CsCaHCl2 in P4/mmm, #123 | HSE06 | bulk modulus 25 GPa
Ti5Pt in P2/m | r²SCAN | bulk modulus 140 GPa
Ta3VMn2Os2 in I4mm, #107 | MACE-MPA-0 (machine-learned potential) | bulk modulus 268 GPa
La4Fe2AlGaC2 in I4/mmm, #139 | HSE06 (remark: doubtful) | bulk modulus 72 GPa
In4TeSe2S in Pm, #6 | r2SCAN+D3(BJ) | bulk modulus 24 GPa
ScGa3Al3N7 in R3m, #160 | GGA-PBEsol | bulk modulus 240 GPa
MoIr8 in I4/mmm, #139 | GGA-PBEsol | bulk modulus 376 GPa
PtZn in Pmmn | PET-OMAD-S (machine-learned potential) | bulk modulus 176 GPa
TaMo6 in I4/mmm, #139 | GGA-PBEsol | bulk modulus 271 GPa
Ta2MoSi2C5 in P3m1 | GGA-PBEsol | bulk modulus 214 GPa
ScCoRhSn in Pmmm | MACE-MPA-0 (machine-learned potential) | bulk modulus 124 GPa
Nb2WRh3Al6 in Cmmm, #65 | HSE06 | bulk modulus 190 GPa